Calculated properties

crystal; space group; case; theory; remark; surface formation energy [J m⁻²]
Pt₂PdCu₃(110) surface; P4/mmm, tetragonal; 5.8 Å film; DFT-LDA; doubtful: it includes the strain energy of another functional's geometry; 2.45
Ru₃Co₂Cu(010) surface; Amm2, orthorhombic; 7.9 Å film; PET-OMat-S (machine-learned potential); -; 2.52
LaYBi₂(112̄0) surface; R3̄m, rhombohedral; 4.5 Å film; r2SCAN+SOC; -; 0.81
Sc3GaO; P63/mmc; (10-10) surface, 10.5 Å film; r2SCAN+rVV10; -; 1.51
Fe3Co2Pd; P4/mmm; (110) surface, 7.7 Å film; HSE06 hybrid DFT; doubtful: it includes the strain energy of another functional's geometry; 2.09
Heusler TiPd₂Sn(110) surface; Fm3̄m, cubic; 4.5 Å film; HSE06 hybrid DFT; doubtful: it includes the strain energy of another functional's geometry; 1.34
half-Heusler ErNiSb(110) surface; -; 8.8 Å film; PET-OMat-S (machine-learned potential); -; 1.23
BaSnO₃(112̄0) surface; R3̄, rhombohedral; 8.5 Å film; HSE06 hybrid DFT; -; 0.69
BaAuGa(001) surface; P2₁3, cubic; 13.8 Å film; DFT (PBEsol); -; 0.80
LuPb2; I4/mmm; (100) surface, 7.7 Å film; HSE06 hybrid DFT; doubtful: it includes the strain energy of another functional's geometry; 0.78
HfTiSi(101) surface; P4/nmm, tetragonal; 9.9 Å film; AM05; doubtful: it includes the strain energy of another functional's geometry; 2.89
TiCuGeSi(101) surface; P4/nmm, tetragonal; 10.0 Å film; PET-OMat-S (machine-learned potential); -; 1.61